optB88-vdW//rev-vdW-DF2 run on elementary step *Al(N(CH3)2)Cl → *Al(N(CH3)2) + *Cl on the Al termination of Ni2Al3(10-11) (remark: the same calculation in rev-vdW-DF2 missed its lab check) finished: activation barrier from the adsorbed reactant = 0.46 eV
r2SCAN ΔSCF on HSE06 geometries run on SiO2 on Si(110), O atom (bonded to 2 Si at 1.63 to 1.65 Å with an angle of 124°; 2.6 Å from the defect's centre; 5.9 Å into the amorphous SiO2 from the interface) at an O vacancy (charge 0; 3.4 Å into the amorphous SiO2 from the interface) in a stack (remark: atoms' shifts narrowly missed their lab check; one small model of the interface) finished: core-level O 1s binding-energy shift (relative to the mean line inside the amorphous SiO2 without the defect) = -0.28 eV
GGA-PBEsol run on 2-atom Cu cluster on Si(100)-(2×1):Cl with one Cl on each dimer atom, lowest-energy geometry found, no chemical reaction with the support (remark: the same calculation in r2SCAN+rVV10 missed its lab check; an atom lies within the surface; includes the cost of raising sunken adatoms to the surface; rests on an intact structure that is metastable against reacting with the surface) finished: binding energy per atom against isolated adatoms (positive if bound) = 0.14 eV, energy to detach one atom as an isolated adatom = 0.28 eV
PBE0-D3(BJ)//ωB97X-D3(BJ) run on reactant complex (RC) for the ligand-exchange reaction SiH2I2 + AlI3 → SiHI3 + AlHI2 in the gas phase, spin singlet (remark: not checked against measurements) finished: enthalpy at 298 K relative to the separated reactants = -47.3 kJ/mol
PBEsol + non-self-consistent spin-orbit coupling on rescaled r2SCAN geometries run on HfSi2 (Cmcm), freestanding (001) thin film (t = 1.09 nm), 6-layer slab at 300 K, current in the [1-10] direction (remark: not checked against measurements) finished: ballistic conductance per width = 3.85 G₀/nm, ballistic conductance per cross-sectional area = 0.275 ×10¹⁵ S/m², ratio to the bulk's ballistic conductance per area = 1.08, ratio to the bulk's conductivity (at the same constant relaxation time) = 1.21
r2SCAN on HSE06 geometries run on wurtzite GaN, Mg at the Ga position next to Mg at the Ga position, charge -1, spin 1/2, about Cs symmetry, nucleus: Ga with 4 N at 1.92 to 1.97 Å, 4.53 Å from the atom with the most spin, mean of 2 alike (remark: the isotropic part lacks core polarization; in a test radical the isotropic part was over 25% off the all-electron value) finished: isotropic ⁶⁹Ga hyperfine coupling a = -19.3 MHz, axial ⁶⁹Ga hyperfine coupling b (A∥ = a + 2b) = 1.31 MHz
r2SCAN+rVV10 with HSE06 band edges run on cubic AlSb, K at the Al position, at the chemical-potential limit giving the lowest formation energy, Δμ(K) = -1.21 eV, Δμ(Al) = -0.43 eV (elemental references) (remark: not converged with the cell's size; not checked against measurements) finished: formation energy with Fermi level at valence band top (charge +2) = 3.62 eV, formation energy with Fermi level at valence band top (charge 0) = 3.25 eV, formation energy with Fermi level at valence band top (charge -2) = 5.02 eV
r2SCAN on HSE06 geometries run on corundum (Al2O3), interstitial Cu atom next to Ga at the Al position, charge +3, spin 1, about C1 symmetry, nucleus: Cu with 6 O at 1.90 to 1.92 Å and 1 Al at 2.28 Å, part of the defect and with the most spin finished: net spin on the atom (in its Voronoi cell) = 0.945 electrons